First-principles data

otherwise H-passivated (110) surface of Si, band of the bend of SiH bonded to three Si (4 modes per cell) at the reacting site before the step GeH3* → GeH* + H2(g) (at two bonded surface atoms (Si-GeH3 and Si-H)), simulation cell of 1.3 nm² by r2SCAN+rVV10 -> harmonic vibrational frequency of the band's lowest mode 611 cm-1, harmonic wavenumber of the highest mode in the band 654 cm-1
180° domain wall on (010) in polar orthorhombic (Pca21) Zr0.929Si0.071O2, tetragonal distortion of opposite sign in the two domains, polar layers at the same height, Pbca locally, 1 random configuration, cell size 168 sites by r2SCAN on r2SCAN+rVV10 geometries (remark: not checked against measurements) -> domain wall formation energy per unit area 56 mJ/m²